Calculated properties

## isolated Ru adatom on Co(0001) with 25% Ge in the top layer
transition-state theory on RPBE results
remark: not checked against measurements; functionals disagree on its spin; the added element's arrangement is assumed; the prefactor is assumed, and may be tenfold off
rate constant kex(25 °C) per path for exchange with a surface atom: 45 s⁻¹
rate constant kex(100 °C) per path for exchange with a surface atom: 5600 s⁻¹
rate constant kex(250 °C) per path for exchange with a surface atom: 1.4e+06 s⁻¹
rate constant kex(400 °C) per path for exchange with a surface atom: 2.9e+07 s⁻¹

## one molybdenum adatom on a 1×1 commensurate ruthenium overlayer two atomic layers thick on Cu(111)
transition-state theory on PBEsol results
remark: not checked against measurements; the adatom is partly embedded, or the surface buckles under it; probably depends on the cell's size; the added element's arrangement is assumed; the prefactor is assumed, and may be tenfold off
rate constant kex(25 °C) per path for exchange with a surface atom: 4e-12 s⁻¹
rate constant kex(100 °C) per path for exchange with a surface atom: 3.7e-07 s⁻¹
rate constant kex(250 °C) per path for exchange with a surface atom: 0.18 s⁻¹
rate constant kex(400 °C) per path for exchange with a surface atom: 270 s⁻¹

## individual Rh atom on the (100) surface of Mo
transition-state theory on r²SCAN+rVV10 with PBEsol's prefactor results
remark: this method missed its lab check on barriers; probably depends on the cell's size; the slab's magnetism may be an artefact; the prefactor is assumed, and may be tenfold off
rate constant kex(25 °C) per path for exchange with a surface atom: 3.1e-07 s⁻¹
rate constant kex(100 °C) per path for exchange with a surface atom: 0.0019 s⁻¹
rate constant kex(250 °C) per path for exchange with a surface atom: 41 s⁻¹
rate constant kex(400 °C) per path for exchange with a surface atom: 10000 s⁻¹

## single Rh adatom on Rh(111) with 25% of the surface-layer atoms replaced by Bi
transition-state theory on RPBE with PBEsol's prefactor results
remark: not checked against measurements; the added element's arrangement is assumed; the prefactor is assumed, and may be tenfold off
rate constant kex(25 °C) per path for exchange with a surface atom: 170 s⁻¹
rate constant kex(100 °C) per path for exchange with a surface atom: 15000 s⁻¹
rate constant kex(250 °C) per path for exchange with a surface atom: 2.6e+06 s⁻¹
rate constant kex(400 °C) per path for exchange with a surface atom: 4.4e+07 s⁻¹